Simulation summary

Within the RPA on a reaction (on r2SCAN's orbitals, with some energies from r2SCAN), As1 Sc1 Te1 [#129] (reaction: uptake_O2) (remark: with the correction of another form of a product) is found to have an energy given off on taking up O2 by the RPA of 9.46 eV per molecule.
Within the RPA on a reaction (on r2SCAN's orbitals, with some energies from r2SCAN), chalcopyrite MgSiAs2 [#122] (remark: with the correction of another form of a product) is found to have an energy given off on taking up O2 by the RPA of 9.58 eV per molecule.
Co1 S1 Sb1 [#198] was studied in the RPA on a reaction (on r2SCAN's orbitals), where its energy given off on taking up O2 by the RPA equals 4.19 eV per molecule.
Al1 Sc1 Te3 [#40] was studied in the RPA on a reaction (on r2SCAN's orbitals, with some energies from r2SCAN+rVV10) (remark: with the correction of another form of a product), where its energy given off on taking up O2 by the RPA equals 9.54 eV per molecule.
Within the RPA on a reaction (on r2SCAN's orbitals), As1 Os1 P1 [#10] is found to have an energy given off on taking up O2 by the RPA of 5.27 eV per molecule.
Within the RPA on a reaction (on r2SCAN's orbitals), Bi2 S2 Te1 [#166] (reaction: uptake_O2) is found to have an energy given off on taking up O2 by the RPA of 4.21 eV per molecule.
Within the RPA on a reaction (on r2SCAN's orbitals, with some energies from r2SCAN), N3 Sc1 W1 [#161] (remark: with the correction of another form of a product) is found to have an energy given off on taking up O2 by the RPA of 8.06 eV per molecule.
MgTiN2 [R-3m] was studied in the RPA on a reaction (on r2SCAN's orbitals), where its energy given off on taking up O2 by the RPA equals 7.90 eV per molecule.
Ge1 Si1 Te3 [#162] was studied in the RPA on a reaction (on r2SCAN's orbitals), where its energy given off on taking up O2 by the RPA equals 9.05 eV per molecule.
Within the RPA on a reaction (on r2SCAN's orbitals), sulvanite-type Cu3VTe4 is found to have an energy given off on taking up O2 by the RPA of 5.67 eV per molecule.
wurtzite-derived Mg2SbN3 [#36] was studied in the RPA on a reaction (on r2SCAN's orbitals), where its energy given off on taking up O2 by the RPA equals 9.31 eV per molecule.
Within the RPA on a reaction (on r2SCAN's orbitals), BeSiP2 [I-42d] is found to have an energy given off on taking up O2 by the RPA of 9.21 eV per molecule.